DFT results

Compound & Case & Theory & Remark & Result \\
\hline
α-cristobalite SiO$_2$(101) surface with 4.9 single silanol groups/nm² & reaction Mg-O-H* + AlMe3 → Mg-O-AlMe2* + CH4 (next cycle's ligand exchange; following O-H* + MgCp2 → O-Mg(C5H5)* + CpH and then O-Mg(C5H5)* + H2O → O-Mg(OH)* + CpH; the grafted Mg is bonded to two O and one OH of the surface), lateral cell size 1.63 nm² & r2SCAN+rVV10 & other bonds change too; the reference surface relaxed to a lower form; the starting fragment isn't quite the equation's; the surface rearranged as it relaxed & zero-point correction to the barrier height measured from the adsorbed reactants -0.09 eV \\
amorphous Si$_2$N$_2$O surface with 1.7 NH$_2$/nm², 3.4 OH/nm² and 3.4 NH/nm² & etch step (*NH)(*O)SiF2 + HF(g) → (*NH)SiF3 + *OH (HF breaking the Si-O back bond, with a neighbouring group of the surface as the proton's relay; once the site has reacted with 1 HF), at the Si whose 1.62 Å bond ruptures, initially bound to F at 1.58 and 1.60 Å, O at 1.62 Å and N at 1.68 Å, lateral cell area 1.18 nm² & r2SCAN+rVV10 & one patch of a glass that a learned potential made; one site of one small amorphous model; the surface is metastable, as it has a lower form & ΔZPE‡ (relative to the adsorbed state) 0.02 eV; zero-point energy correction to the TS energy with respect to the isolated reactants 0.08 eV; vibrational zero-point correction to ΔE$_{ads}$ of the unreacted molecule 0.06 eV \\